DFT results

Crystal; Space group; Method; Result
Ce2HoYN4; P2/m; DFT-r2SCAN; "dNN(Ho–N) 2.46 Å; dNN(Y–N) 2.47 Å; dNN(Ce–N) 2.50 Å"
Rb4NaPu3O12; Im-3m; DFT-r2SCAN; "dNN(Pu–O) 1.85 Å; dNN(Na–O) 2.46 Å; dNN(Rb–O) 3.05 Å"
Cs3RbHg2Cl8; P-3m1; r2SCAN+rVV10; "dNN(Hg–Cl) 2.39 Å; dNN(Rb–Cl) 3.03 Å; dNN(Cs–Cl) 3.27 Å"
Rb2Ni2UTe4; P-1; r2SCAN+rVV10; "closest Ni–Ni contact distance 2.51 Å; dNN(Ni–Te) 2.57 Å; dNN(U–Te) 3.06 Å; dNN(Rb–Te) 3.56 Å"
LaAuOS; P21; DFT-r2SCAN; "dNN(Au–S) 2.29 Å; dNN(La–O) 2.37 Å"
YHfCo10; Pmmm; DFT-r2SCAN; "closest Co–Co contact distance 2.36 Å; dNN(Hf–Co) 2.69 Å; dNN(Y–Co) 2.84 Å"
Ba4Sb2SiS11; Cmc21; r2SCAN+rVV10; "closest S–S contact distance 2.09 Å; dNN(Si–S) 2.10 Å; dNN(Sb–S) 2.41 Å; dNN(Ba–S) 3.18 Å"
CuMnCr2O6; P1; r2SCAN+U; "dNN(Mn–O) 1.88 Å; dNN(Cu–O) 1.93 Å; dNN(Cr–O) 1.94 Å"